compound; symmetry; functional; result
Rb2PbNpO6; No. 225; r2SCAN; "nearest neighbours (Np–O) 2.06 Å; nearest neighbours (Pb–O) 2.20 Å; nearest neighbours (Rb–O) 3.01 Å"
spinel Co3O4; -; r2SCAN+U; nearest neighbours (Co–O) 1.92 Å
Y5RuAu2; No. 55; r2SCAN; "nearest neighbours (Y–Ru) 2.63 Å; nearest neighbours (Y–Au) 2.99 Å"
Tl3CmCl6; P21/c; r2SCAN+rVV10; "nearest neighbours (Cm–Cl) 2.70 Å; nearest neighbours (Tl–Cl) 3.08 Å"
TlHgSnBr5; C2/c; r2SCAN+rVV10; "nearest neighbours (Hg–Br) 2.63 Å; nearest neighbours (Sn–Br) 2.87 Å; nearest neighbours (Tl–Br) 3.20 Å"
NbV3Ru6; No. 11; r2SCAN; "nearest neighbours (V–Ru) 2.42 Å; nearest neighbours (Nb–Ru) 2.65 Å; nearest neighbours (Ru–Ru) 2.65 Å"
La2Pt2SbP; No. 156; r2SCAN; "nearest neighbours (Pt–P) 2.55 Å; nearest neighbours (Pt–Sb) 2.56 Å; nearest neighbours (La–P) 3.19 Å; nearest neighbours (La–Pt) 3.19 Å"
Au3BiSb; No. 2; r2SCAN; "nearest neighbours (Au–Sb) 2.82 Å; nearest neighbours (Au–Au) 2.84 Å; nearest neighbours (Au–Bi) 2.87 Å"